Calculated properties

According to MACE-MPA-0 (machine-learned potential), the (11-20) face of trigonal CdZnSSe [P3m1, No. 156] (8.2 Å film) has a γ_surf of 0.28 J/m2.
At the r²SCAN+D3(BJ) level, the (11-20) surface of Li3As [P6/mmm] (9.0 Å film) shows a calculated smallest direct gap of 1.639 eV.
According to PBE+D3(BJ), the (1 1 0) face of zinc-blende silicon carbide (7.7 Å film, hydrogen-capped) has a γ (relative to bulk and molecular H2) of 0.193 J/m2.
At the GGA-PBEsol level, the (11-20) face of trigonal MnFe2Co [P3m1, No. 156] (6.1 Å film) (remark: doubtful) shows a DOS near EF (about ±0.2 eV) of 2.109 states/eV per atom.
At the LDA level, orthorhombic SnSiO4 [Cmmm, No. 65] shows a calculated band gap of 1.56 eV.
According to GGA-PBEsol, Se substituting for Sb (next to 1 Ge and 3 Sn) in SnGeSb2 [R3m] (6.25% Se) has an a of 4.846 Å, a unit-cell parameter c of 18.35 Å, a ⟨d⟩ from the doped site to its 4 NNs of 2.744 Å and a relative change in volume per atom of -0.687 %.
According to r²SCAN, the (11-20) face of rhombohedral MgZn3O4 [R3m, No. 160] (6.4 Å film) has a γ_surf of 1.23 J/m2.
At the HSEsol level, a neutral Sc vacancy (V_Sc) in rhombohedral ScInO3 [R-3, No. 148] (40-atom cell) shows a calculated widest band gap in the vicinity of the Fermi level of 2.620 eV, a calculated HOMO-LUMO energy gap ΔEHL of 1.460 eV, a total magnetic moment per cell of 3 μ_B and a maximum spin magnetic moment on a single atom of 0.639 μ_B.
According to GGA-PBE, the (10-10) surface of HfZr2CN2 [P-3m1] (8.4 Å film) has a DOS near EF (about ±0.2 eV) of 0.343 states/eV per atom.
At the RPBE level, the (11-20) face of rhombohedral CuGaPCl [R3m, No. 160] (5.8 Å film) (remark: doubtful: it includes the strain energy of another functional's geometry) shows a γ_surf of 0.31 J/m2.
According to GGA-PBEsol, the (11-20) surface of gamma-MoC [P-6m2] (4.3 Å film) has an average nearest-neighbor distance ⟨dNN⟩ of 2.061 Å, a distance between the top and bottom atomic planes of the slab of 2.663 Å and a minimum interatomic distance of 2.022 Å.
At the LDA+U level, monoclinic Sc2InCu3O6 [C2/m, No. 12] shows a CBM effective mass of 0.60 m_0.
According to GGA-PBE, a neutral O interstitial in PbSb2O6-type SrSb2O6 [P-31m] (27-atom cell, from the pure elements) has a formation enthalpy of 1.63 eV.
According to PET-OMAD-S+D3(BJ) (machine-learned potential), monoclinic Hf2TiS6 [C2/m, No. 12] has an atomic volume of 19.1 A^3/atom.
At the r²SCAN level, orthorhombic GaAlNSb [P2221, No. 17] shows a DOS near EF (about ±0.4 eV) of 0.372 states/eV per atom and a maximum zone-centre phonon frequency ω_max of the modelled cell of 639.3 cm-1.
At the GGA-PBE level, the (1 0 0) face of monoclinic Co2GeSi [P21, No. 4] (13.6 Å film) shows an average nearest-neighbor distance ⟨dNN⟩ of 2.341 Å, a distance between the top and bottom atomic planes of the slab of 12.34 Å and a minimum interatomic distance of 2.286 Å.
At the LDA level, the (1 1 0) face of cubic NaIn [Pm-3m, No. 221] (13.4 Å film) shows a DOS near EF (about ±0.2 eV) of 0.529 states/eV per atom.
At the GGA-PBE level, Hf3TiN4 [R-3m] shows a DOS near EF (about ±0.4 eV) of 0.334 states/eV per atom.
According to r²SCAN, CsKSe3 [Cmc21] has a CBM effective mass of 0.56 m_0.
According to RPBE, the (001) surface of LiI [Fm-3m] (8.9 Å film) (remark: doubtful: it includes the strain energy of another functional's geometry) has a γ_surf of 0.04 J/m2.
According to GGA-PBEsol, rhombohedral NaLiTa2O6 [R3, No. 146] has an elastic modulus C33 of 241.3 GPa, an elastic modulus C44 of 78.79 GPa, a maximum zone-centre phonon frequency ω_max of the modelled cell of 926.5 cm-1, a VRH Poisson's ratio of 0.224, a polycrystalline longitudinal sound velocity of 5.675 km s⁻¹ and a S-wave velocity of the polycrystalline material of 3.383 km s⁻¹.
At the GGA-PBE level, the (1 0 1) face of tetragonal Rh2Cu [I4/mcm, No. 140] (9.1 Å film) shows a vacuum work function of 4.64 eV.
According to LDA, the (0 1 0) face of monoclinic GaAl4P4As [Cm, No. 8] (5.9 Å film) has a conduction band minimum below the vacuum level of 5.31 eV.
According to LDA, Mo-site W (W_Mo) in hexagonal TaMoS2Se2 [P-6m2, No. 187] (1 in 4) has a DOS near EF (about ±0.4 eV) of 0.372 states/eV per atom.